Calculated properties

first intermediate in the aqueous cleavage of the Si-O bond of SiF3-OSi(OH)3 (a cluster model of SiO2) by acetic acid, 3 further explicit waters, etchant at 1 mol/L, associative path; at this point: adduct by ωB97M-V/SMD//B3LYP-D4 -> Wiberg bond order between the central Si and the leaving O 0.72, partial charge on the central Si from IAO population analysis 2.04 e, net atomic charge of the leaving O from IAO population analysis -1.03 e
reaction SiH3Cl* → SiH2Cl* + H* on Si-terminated MnP-type RhSi(011) (axes b < a < c) precovered with 4.4 PF3 per nm², simulation cell of 1.58 nm² in the surface plane by harmonic transition-state theory on RPBE//rev-vdW-DF2 -> log10 of the reverse rate constant in s⁻¹ at 300 °C, per site at unit coverages 10.8
SiH4(ads) → SiH3(ads) + H(ads) on iPr-dad-precovered (0.6 nm⁻²) Ni/Si-terminated NiSi(111), 1.54 nm² cell, iPr-dad: 1,4-diisopropyl-1,4-diazabutadiene by harmonic transition-state theory on rev-vdW-DF2 (remark: this method missed its lab check on clean surfaces' barriers) -> log10 k_f(200 °C) in s⁻¹ 9.6, log10 k_f(300 °C) in s⁻¹ 9.7, log10 k_f(400 °C) in s⁻¹ 9.8, log10 of the reverse rate constant in s⁻¹ at 300 °C, per site at unit coverages 0.4, log₁₀ of the reaction probability per gas-surface collision at 300 °C, without blocking by the layer -1.5
monoclinic HfO2, Si substituting for Hf next to Si substituting for Hf, charge -2, atom: O with 1 Si at 1.66 Å and 2 Hf at 2.30 to 2.39 Å, 1.7 Å from the defect by r²SCAN ΔSCF (remark: such values missed their lab check) -> ΔE_B(O 1s) relative to the same site in the perfect lattice -0.52 eV, ΔE_B(O 1s) relative to the perfect-crystal O site average -0.27 eV, O 1s BE shift due to initial-state effects, relative to the same lattice site in the pristine bulk -0.66 eV, ΔE_B(O 1s) due to final-state effects (vs. the same site in the pristine host) 0.14 eV